[r²SCAN] PdPt3Ag2 [P-3m1, No. 164]: formation enthalpy = -0.06 eV/atom
[r²SCAN] Yb4As2O [I4/mmm, No. 139]: C11 = 156 GPa, C12 = 25.7 GPa, C13 = 31.7 GPa, C33 = 138 GPa, C44 = 37.6 GPa, C66 = 42.0 GPa